DFT results

DFT (PBEsol) run on rhombohedral AlN2Sc (R-3m, No. 166), under uniaxial strain of +3% in the [11-20] direction finished: directionally averaged hole effective mass (harmonic mean) = 0.477 m₀, strain energy per atom = 10.24 meV per atom, σ_uniaxial (tensile > 0) = 10.94 GPa
PET-OMat-S (machine-learned potential) run on trigonal Co3Pd (P-3m1, No. 164) (remark: without LO-TO splitting) finished: top zone-centre optical mode = 275 cm⁻¹